Calculations on a surface Ru atom (bonded to 9 Ru, and to Cl of the adsorbate; level with the adsorbate-free surface's top heavy atom; one of 3 alike) beside reacted AlMeCl2 (split into CH3AlCl (on Ru) and Cl (on Ru)) on clean Ru(0001) (coverage 0.99 per nm²) with r²SCAN on r²SCAN+rVV10 geometries (remark: other products may be lower) yield a Q_Bader of Ru (ground state) of 0.07 e and a QTAIM charge of Ru in the presence of the core hole, including the hole's charge of -0.20 e. With B2GP-PLYP-D3(BJ)//ωB97X-D3(BJ), we obtain for the gas-phase dissociative ionization e⁻ + CHFCl → CFCl⁺ + H + 2 e⁻ (remark: not checked against measurements) a thermochemical threshold at 0 K of 13.26 eV. With RPBE-D3//r²SCAN+rVV10, we obtain for CH2 adsorbed on the amorphous Al2O3 surface carrying 7.2 OH per square nanometre (coverage 0.90 per nm², reacted: CH3 (with H from the surface, on O)) (remark: not checked against measurements; one small patch, and a learned potential made the glass; the surface is metastable, as it has a lower form; other products may be lower) an E_ads for reactive adsorption from the gas phase (negative if exothermic) of -3.93 eV. Calculations on gaseous [ZnBr2]2 (name: zinc dibromide dimer) with ωB97M-V//ωB97X-D3(BJ) yield an energy of the optimised cation relative to the vertically ionised molecule of -0.23 eV and a change in anion energy upon optimization from the neutral structure (anion rearranges) of -1.35 eV.